Computed values

Task: estimate the r2SCAN meta-GGA result for a neutral H vacancy defect (Vac_H) (site 1 of 2) in HfSeH2 [#160] (cell size N_atoms = 32) (remark: doubtful: the moment doesn't fit the electron count, so bands are partly filled on this k-mesh).
Answer: total spin magnetic moment of the cell 0.778 μB and maximum atom-resolved spin moment 0.055 μB

Task: estimate the HSE12s result for C replacing N (C_N) (site 4 of 4) in TaNb2N3 [#44] (substituted fraction x = 1/12).
Answer: D(E) averaged from about 0.4 eV below to about 0.4 eV above EF 0.213 states/eV per atom

Task: estimate the r²SCAN+rVV10 result for MnAgZn(1 1 0) [#129] (thickness t = 3.9 Å).
Answer: workfunction 4.6 eV

Q: What does PET-OMat-S (machine-learned potential) give for Hf8MoW3Pb4 [#139] (remark: doubtful: it relaxed to a cell whose proportions differ from the given one's by over 8%)?
A: The polycrystalline shear modulus in the Voigt-Reuss-Hill approximation is 34.91 GPa, the Young's modulus E in the Hill approximation is 92.76 GPa, the largest normal-mode wavenumber at the simulation cell's Brillouin-zone center is 183.4 1/cm, the excess enthalpy over a mechanical mixture of P4/mmm Hf2MoPb and P4/mmm Hf2WPb is 1.019 meV/atom, the Poisson's ratio (Voigt–Reuss–Hill average) is 0.329 and the longitudinal wave velocity of the polycrystalline aggregate is 3.098 km/s.

Q: What does PET-OMat-S (machine-learned potential) give for Hf2Ti3MoSi4 [#6]?
A: The bulk modulus B0 is 152 GPa.

Q: What does PET-OMat-S (machine-learned potential) give for HfZr3Ti4Pd4 [#107]?
A: The transverse sound velocity vt of the polycrystalline aggregate is 2.384 km/s and the Debye characteristic temperature from elastic data is 303.3 K.

Q: What does DFT (PBEsol) give for Fe3PtPd2(1 1 0) [#47] (thickness t = 6.5 Å)?
A: The D(E) averaged from about 0.2 eV below to about 0.2 eV above EF is 0.889 states/eV per atom and the maximum atom-resolved spin moment is 3.120 μB.

Q: What does DFT (PBEsol) give for Cu replacing Pt (Cu_Pt) in Ru2PtGa4 [#139] (substituted fraction x = 1/4)?
A: The D(E) averaged from about 0.4 eV below to about 0.4 eV above EF is 0.394 states/eV per atom.

Q: What does r2SCAN meta-GGA give for N replacing O (N_O) (5-fold site) in Sr2ScNbO6 [#12] (substituted fraction x = 1/24)?
A: The unit-cell edge length a is 9.887 Å, the unit-cell edge length b is 5.690 Å, the lattice parameter c is 5.738 Å, the mean dopant–neighbour distance over the 2 closest atoms is 2.101 Å and the change in average atomic volume is 0.576 %.

Task: estimate the HSE06 hybrid DFT result for SrAg2In5 [#71].
Answer: D(E) averaged from about 0.2 eV below to about 0.2 eV above EF 0.275 states/eV per atom

Task: estimate the r2SCAN meta-GGA result for Hf2WAlGa2 [#12].
Answer: transverse sound velocity vt of the polycrystalline aggregate 2.939 km/s and Debye characteristic temperature from elastic data 376.6 K

Q: What does MS-PBEl give for Mo replacing Mg (Mo_Mg) (11-fold site) in Mg9Si5 [#176] (substituted fraction x = 1/18) (remark: doubtful: it includes the strain energy of another functional's geometry)?
A: The substitution energy E_sub is 1.8 eV.

Q: What does r2SCAN meta-GGA give for TiRu5Al4 [#123]?
A: The unit-cell edge length a is 3.006 Å, the lattice parameter c is 14.95 Å, the density ρ is 8.125 g/cm3, the mean distance to the closest neighbouring atom is 2.594 Å and the shortest nearest-neighbor distance is 2.582 Å.

Q: What does r²SCAN+rVV10+SOC give for Lu replacing Ce (Lu_Ce) in CeNi2Al3 [#191] (substituted fraction x = 1/6) (remark: doubtful: it includes the strain energy of another functional's geometry)?
A: The substitution energy E_sub is -0.1 eV.

Task: estimate the DFT-LDA result for Ti substituting for Co in B2 CoFe [Pm-3m] (1 in 16) (remark: doubtful).
Answer: D(E) averaged from about 0.4 eV below to about 0.4 eV above EF 1.077 states/eV per atom, spin polarization P close to the Fermi level -63.99 %, total spin magnetic moment of the cell 64.4 μB and maximum atom-resolved spin moment 2.514 μB

Task: estimate the HSE12 result for Sc4Ag2HgAl [#12].
Answer: calculated band gap Eg 0.0 eV

Q: What does PET-MAD-S 1.6 (machine-learned potential) give for W5GeSi9 [I4mm]?
A: The elastic modulus C44 is 179.2 GPa and the Poisson's ratio (Voigt–Reuss–Hill average) is 0.164.

Task: estimate the HSE06 hybrid DFT result for MoRhCo2 [#156].
Answer: D(E) averaged from about 0.2 eV below to about 0.2 eV above EF 0.456 states/eV per atom, spin polarization P close to the Fermi level -3.08 % and maximum atom-resolved spin moment 2.268 μB

Q: What does DFT (PBEsol) give for As substituting for Ge in HfGe [Fm-3m] (1 in 16)?
A: The substitution energy E_sub is -0.8 eV.

Q: What does r2SCAN meta-GGA give for Cs3CoH6(1 1 0) [#225] (thickness t = 6.2 Å)?
A: The specific surface energy is 0.3 J m⁻².

Task: estimate the rMS-RPBEl result for the (110) surface of TaNbWMo [F-43m] (6.8 Å film).
Answer: D(E) averaged from about 0.2 eV below to about 0.2 eV above EF 1.023 states/eV per atom

Task: estimate the HSE06 hybrid DFT result for a neutral Pd vacancy defect (Vac_Pd) (next to 4 As) in Zr3Pd3NiAs4 [#6] (cell size N_atoms = 33).
Answer: D(E) averaged from about 0.4 eV below to about 0.4 eV above EF 0.161 states/eV per atom

Task: estimate the DFT (PBEsol) result for YTe2(1 0 0) [#129] (thickness t = 11.0 Å) (remark: doubtful).
Answer: D(E) averaged from about 0.2 eV below to about 0.2 eV above EF 0.395 states/eV per atom

Q: What does DFT (PBEsol) give for Pt replacing Ir (Pt_Ir) in CaIr2Ge2 [#139] (substituted fraction x = 1/10)?
A: The D(E) averaged from about 0.4 eV below to about 0.4 eV above EF is 0.307 states/eV per atom.